Simulation summary

Calculations on the neutral point defect Te_Ge in LaAgGeTe3 (space group P2_1/m) (24-atom cell) with MS-PBEl yield a calculated largest energy gap near the Fermi level of 0.417 eV and a calculated electronic gap between occupied and empty levels of 0.417 eV.
Calculations on the neutral point defect Cu_i in K2TiWN4 (space group I-4) (40-atom cell) with hybrid DFT (HSE06) yield a calculated largest energy gap near the Fermi level of 2.897 eV and a calculated electronic gap between occupied and empty levels of 0.000 eV.
Calculations on the neutral point defect V_Rb in Rb2ScInCl6 (space group R-3) (30-atom cell) with hybrid DFT (HSE06) yield a calculated largest energy gap near the Fermi level of 2.395 eV, a calculated electronic gap between occupied and empty levels of 0.954 eV, a total magnetic moment per cell of 1 μ_B and a maximum atom-resolved spin moment of 0.402 μ_B.
Calculations on the point defect F_O (2-fold site) in GdSeO3Cl (space group Pnma) (1 in 12) with hybrid DFT (HSE06) (remark: doubtful) yield a calculated largest energy gap near the Fermi level of 2.319 eV.